compound & symmetry & system & theory & calculated minimum direct band gap [eV] \\
\hline
orthorhombic Al2NP & Pmc2_1, #26 & at p = 12 GPa & DD-RSH-CAM & 1.649 \\